MgMoN2 (P63/mmc) by r2SCAN -> heat of formation -1.1 eV/atom
hexagonal calcium beryllium germanide (CaBeGe) (P-6m2, no. 187) by PBEsol -> magnetic moment 0.0 μB/atom